Calculated properties

ReFe<sub>3</sub> [P6<sub>3</sub>/mmc, #194] / GGA-PBE / density of states within about 0.2 eV of the Fermi level 1.002 states/eV per atom
TiAl2 [Cmmm] / r²SCAN / density of states within about 0.4 eV of the Fermi level 0.443 states/eV per atom